First-principles data

## CoMn2O4 (space group P1)
r2SCAN+U results
average partial charge on cobalt by Bader partitioning: 1.43 e
average partial charge on manganese by Bader partitioning: 1.78 e
average partial charge on oxygen by Bader partitioning: -1.25 e

## alpha-CrPO4-type SrCo2FeP3O12
r2SCAN+U results
closest P–O contact distance: 1.52 Å
closest Fe–O contact distance: 1.97 Å
closest Co–O contact distance: 2.09 Å
closest Sr–O contact distance: 2.66 Å

## Fe2GeS4 (space group Pnma)
r2SCAN results
closest Ge–S contact distance: 2.22 Å
closest Fe–S contact distance: 2.40 Å

## PtRh3Ba8 (space group R-3m, rhombohedral)
r2SCAN+rVV10 results
Ba 5d projected DOS at the Fermi level (states/eV per Ba atom): 0.67
Rh 4d projected DOS at the Fermi level (states/eV per Rh atom): 0.16
Pt 5d projected DOS at the Fermi level (states/eV per Pt atom): 0.052

## Ga2Pd4YLa (space group P-6m2, hexagonal)
r2SCAN results
mean atoms-in-molecules (AIM) basin volume for La: 21.9 Å³
mean atoms-in-molecules (AIM) basin volume for Y: 15.1 Å³
mean atoms-in-molecules (AIM) basin volume for Pd: 21.4 Å³
mean atoms-in-molecules (AIM) basin volume for Ga: 16.9 Å³

## Ca2Au5Al3 (space group Cmc21)
r2SCAN results
resistivity–mean free path product along the worst axis: 38.1 ×10⁻¹⁶ Ω m²

## Zn4Ni2Ca3 (space group C2/m, monoclinic)
r2SCAN results
ΔHf: -0.21 eV atom⁻¹

## Al2Ni9Ti (space group P4/mmm, tetragonal)
r2SCAN results
mean atoms-in-molecules (AIM) basin volume for Ti: 8.7 Å³
mean atoms-in-molecules (AIM) basin volume for Ni: 12.7 Å³
mean atoms-in-molecules (AIM) basin volume for Al: 5.1 Å³

## Ce2FeO5 (space group Pnma)
r2SCAN+U results
per-atom electron population of the occupied O(2p) states: 4.8
normalized first moment of the occupied O 2p projected density of states about the VBM: -3.79 eV

## C14H8N2O9Ru3 (space group P-1, triclinic)
r2SCAN+rVV10 results
per-atom electron population of the occupied C(2p) states: 2.4
normalized first moment of the occupied C 2p projected density of states about the VBM: -5.88 eV
per-atom electron population of the occupied O(2p) states: 4.4
normalized first moment of the occupied O 2p projected density of states about the VBM: -6.52 eV

## HgSrSiS4 (space group Ama2, orthorhombic)
r2SCAN+rVV10 shifted to the HSE06 gap results
index of refraction along a at a wavelength of 589 nm: 2.32
index of refraction along b at a wavelength of 589 nm: 2.40
refractive index n in the crystallographic c direction at λ = 589 nm: 2.55

## PuLi2Cs2S4 (space group C2/m, monoclinic)
r2SCAN+rVV10 results
magnitude of ms(Pu) with SOC: 3.83 μ_B
total spin moment (SOC included): 3.86 μB per formula unit